Simulation summary

formula & space group & case & theory & result \\
\hline
orthorhombic HfSnO$_{4}$(1 0 0) & Cmmm, orthorhombic & top layer O, then HfSnO$_{2}$ & r²SCAN & filled surface-state position with respect to the VB maximum 0.16 eV; depth of empty surface states below the conduction band minimum 0.89 eV; scalar surface stress ½ Tr f (positive if tensile) 1.2 N/m \\
monoclinic ZrO$_{2}$ & P2$_{1}$/c, monoclinic & Sc$_{\mathrm{Zr}}$ center & r²SCAN with HSE06 band edges & trap level E$_{t}$ − E$_{v}$ (2+/+) 0.71 eV; trap depth E$_{c}$ − E$_{t}$ (2+/+) 4.50 eV; trap level E$_{t}$ − E$_{v}$ (+/0) 0.73 eV; donor ionization energy (+/0) 4.47 eV; acceptor ionization energy (0/−) 0.76 eV; trap depth E$_{c}$ − E$_{t}$ (0/−) 4.44 eV \\